Calculated properties

With revPBE, we obtain for tetragonal ScInN2 (P4/mmm, tetragonal) (remark: doubtful) a hole effective mass (harmonic mean over directions) of 0.514 m0.

With r2SCAN, we obtain for trigonal CsK3Pt2C4 (P3m1, trigonal) (remark: doubtful) a hole effective mass (harmonic mean over directions) of 0.487 m0.

With r2SCAN+D3(BJ), we obtain for NaLiTa2O6 (R3) (remark: doubtful) a hole effective mass (harmonic mean over directions) of 2.214 m0.

Calculations on Sr4HfZrSn2O12 (I4/m) with PBEsol yield a hole effective mass (harmonic mean over directions) of 1.116 m0 and a ΔE_mix vs. P4/m Sr2HfSnO6 and P4/m Sr2ZrSnO6 of 0.088 meV/atom.

With LDA, we obtain for trigonal BaSr2Ti3O9 (P3m1, trigonal) a hole effective mass (harmonic mean over directions) of 1.337 m0.

With PBEsol, we obtain for Ga2ScAlO6 (R3) (remark: doubtful) a hole effective mass (harmonic mean over directions) of 1.868 m0.

With revPBE+D3(BJ), we obtain for triclinic AlIn3P2O10 (P1, triclinic) (remark: doubtful) a hole effective mass (harmonic mean over directions) of 2.766 m0.

With r2SCAN+rVV10, we obtain for 2H-WSSe (P63mc, hexagonal) a hole effective mass (harmonic mean over directions) of 0.730 m0.